crystal  space group  case  method  remark  result
Nb2CrMn  P4/mmm  neutral Cr vacancy, 32-atom cell  BEEF-vdW  -  density of states within about 0.4 eV of the Fermi energy 0.833 states/eV per atom
Cu1 Hg1 I1 S1  #33  -  LDA  doubtful: it includes the strain energy of another functional's geometry  formation energy from the elements -0.38 eV per atom
ordered Zr2Al0.5In0.5  #38  -  r2SCAN  -  average volume per atom 21.5 Å^3/atom
(010)-oriented Al3 La2 Mg1 Pt2 surface  #8  thickness t = 4.3 Å  PBEsol  -  calculated band gap E_g 0.00 eV